Computed values

perite (PbBiO₂Cl) by r2SCAN => energy above the hull (EAH) 0.0 meV per atom, energy of cohesion 3.85 eV per atom, D_calc 8.13 g/cm³, formation energy per atom including spin-orbit coupling -1.286 eV per atom; vs observed: density = 8.24 g/cm³ (perite, X-ray cell)
tetragonal ZnV₂O₄ in I4₁/a, tetragonal by PBEsol+U (remark: without LO-TO splitting) => highest Γ-point phonon frequency 663 cm-1
rhombohedral BiSb₃Te₆ in R3m, rhombohedral by r2SCAN+rVV10 => highest lattice vibrational frequency 171 cm-1, DOS-weighted average phonon frequency ωav 88 cm-1, Debye temperature from the first moment of the phonon density of states 168 K, largest gap in the vibrational density of states (VDOS) 0 cm-1, zero-point energy (ZPE) 16.3 meV per atom, specific heat at constant volume at 298 K 0.183 kJ/(kg K)
RaNb2O6 in P21/c by r2SCAN => lattice vibrational free energy at 50 K 64 meV per atom, lattice vibrational free energy at 100 K 61 meV per atom, lattice vibrational free energy at 200 K 50 meV per atom, lattice vibrational free energy at 298 K 31 meV per atom, lattice vibrational free energy at 600 K -63 meV per atom, lattice vibrational free energy at 1000 K -244 meV per atom
chalcopyrite ZnSnN2 in I-42d, at 300 K by r2SCAN => lattice component of thermal conductivity (κl) 48 W m-1 K-1, isotopically pure κph 56 W m-1 K-1, phonon thermal conductivity for a grain size of 100 nm 19 W m-1 K-1, lattice contribution to the thermal diffusivity 21 mm²/s, CV per unit volume 2.34 MJ/(m³ K), heat-capacity-weighted phonon–phonon linewidth in per cent of frequency 0.41
orthorhombic CdSiN₂ in Pna2₁, orthorhombic, at 600 K by r2SCAN => grain-interior phonon thermal conductivity parallel to a at 100 nm grain size 4.8 W m-1 K-1, b-axis lattice thermal conductivity of a single 100 nm grain 5.2 W m-1 K-1, intragrain lattice thermal conductivity along c for a grain size of 100 nm 5.4 W m-1 K-1
wurtzite gallium monophosphide by r2SCAN (remark: signs depend on the cell's orientation) => bare electronic contribution to r33 -2.51 pm/V, bare electronic contribution to r13 0.71 pm/V, bare electronic contribution to r51 0.68 pm/V
orthorhombic Bi₂SnO₅ in Pnma, orthorhombic by r2SCAN (remark: has imaginary modes) => most negative phonon frequency -181 cm-1, highest lattice vibrational frequency 823 cm-1